Simulation summary

Q: What does HSE06 (relaxed in HSE06) give for H_i defect in amorphous In-Ga-Zn oxide, cation ratio In:Ga:Zn = 1:4:1 (174-atom sample no. 6) (remark: a learned potential made the glass; not checked against measurements; the RPA puts such levels lower in energy)?
A: The thermodynamic transition level (+1/-1) below EC (most favorable site per charge state, only hydride configurations at q = -1) is -0.34 eV and the thermodynamic (+1/-1) level measured downwards from the conduction band minimum, with the site optimized separately for each charge state is -0.06 eV.

Task: estimate the DD-PBE0 result for self-trapped holes (a peroxide at charge +2) in amorphous InGaZnO4 of low density (5.53 g/cm³) (on atoms within a few Å of an O site at the top of the valence band, originally bonded to Ga at 1.83 Å, Zn at 1.90 Å, Zn at 1.91 Å) (remark: a learned potential made the glass; not checked against measurements, and a related check on crystals missed; a single hole may be bound too weakly; one site in one model).
Answer: (+2/+1) level's depth below the conduction band minimum 2.31 eV, (+1/0) level's depth below the conduction band minimum 2.73 eV, (+2/+1) level relative to the valence band maximum 1.47 eV and (+1/0) level relative to the valence band maximum 1.05 eV